Simulation summary

[DFT (PBEsol)] Ca3PCl3 [Pm-3m, No. 221], C substitutional on P (C_P), site fraction 1/4 (remark: doubtful: it includes the strain energy of another functional's geometry): substitution energy = 5.11 eV
[r²SCAN+D3(BJ)] B12AsP [R3m, No. 160], Si substitutional on B (Si_B) (site 1 of 4), site fraction 1/48 (remark: doubtful: it includes the strain energy of another functional's geometry): substitution energy = 4.12 eV
[PET-OMat-S (machine-learned potential)] FePtPd2Ni4 [P4mm, No. 99], Al substitutional on Pt (Al_Pt), site fraction 1/4: substitution energy = -1.58 eV
[r2SCAN meta-GGA] Ti3Ta3Al2C4 [P-3m1, No. 164], Nb substitutional on Ta (Nb_Ta) (6-fold site), site fraction 1/12: substitution energy = 0.15 eV
[DFT (PBEsol)] BN, Sn substitutional on B (Sn_B) in a sheet, +1.6% in-plane biaxial strain, 1 in 16 substituted: substitution energy = 5.66 eV
[r2SCAN meta-GGA] NbO [Pm-3m, No. 221], B substitutional on O (B_O), site fraction 1/12: substitution energy = 5.94 eV
[DFT (PBEsol)] TiVSi4 [P21/m], W substituting for V, 1 in 4: substitution energy = 1.12 eV
[DFT (PBEsol)] NaAlSi [P4/nmm], Sn substituting for Al, 1 in 8: substitution energy = 0.79 eV
[DFT (PBEsol)] SnGe3Si8 [P3m1, No. 156], Sb substitutional on Si (Sb_Si) (site 5 of 8), site fraction 1/24: substitution energy = 0.78 eV
[PET-OMAD-S (machine-learned potential)] Ta2W2Se7Te [P3m1], Br substituting for Se (site 5 of 7), 1 in 21 (remark: doubtful: it includes the strain energy of another functional's geometry): substitution energy = 0.94 eV
[r2SCAN meta-GGA] HfSi5C6 [Pm], B substituting for C (site 2 of 6), 1 in 12: substitution energy = 2.02 eV
[vdW-DF-cx] Ge3Si3N8 [P-6, No. 174], O substitutional on N (O_N) (next to 3 Ge), site fraction 1/16 (remark: doubtful: it includes the strain energy of another functional's geometry): substitution energy = -0.05 eV
[r2SCAN meta-GGA] InGa2AlO6 [R3, No. 146], Sn substitutional on Ga (Sn_Ga) (site 2 of 2), site fraction 1/8 (remark: doubtful: it includes the strain energy of another functional's geometry): substitution energy = 2.78 eV
[DFT-LDA] Sn3CuO4 [P4mm, No. 99], Ga substitutional on Cu (Ga_Cu), site fraction 1/4 (remark: doubtful: it includes the strain energy of another functional's geometry): substitution energy = -1.53 eV
[RPBE] Sn2Ge5Si5 [Pm], P substituting for Si (site 3 of 5), 1 in 10 (remark: doubtful: it includes the strain energy of another functional's geometry): substitution energy = -0.02 eV
[DFT (PBEsol)] In3Al2NAs4 [Cm, No. 8], Zn substitutional on Al (Zn_Al) (site 2 of 2), site fraction 1/6 (remark: doubtful): substitution energy = 0.89 eV